Computed values

We ran rMS-RPBEl on Pb3SeSTe [C2/c] (remark: doubtful: it includes the strain energy of another functional's geometry) and found that its energy of mixing ΔE_mix (reference states: Pb3S2Te and Pb3Se2Te, both in space group Immm) is 2.141 meV atom⁻¹.